SrCoSi(1 0 0) in #129, slab thickness = 7.7 Å by mBEEF (remark: doubtful: it includes the strain energy of another functional's geometry) → E_surf 1.14 J m-2
La₆GaSn₂, (10-10) slab, ~7 Å thick, indexed on the ordered crystal's axes, outermost La replaced by Sc by r2SCAN → electron work function 3.25 eV
V₂MoAu in #123 by vdW-DF3-opt1 → density of states within about 0.2 eV of the Fermi energy 1.137 states/eV per atom, average band velocity magnitude at EF 2.654 10⁵ m/s
HfTaNbN₃ in #156, neutral O interstitial (Oᵢ), 48-atom host supercell by SOGGA → density of states within about 0.4 eV of the Fermi energy 0.278 states/eV per atom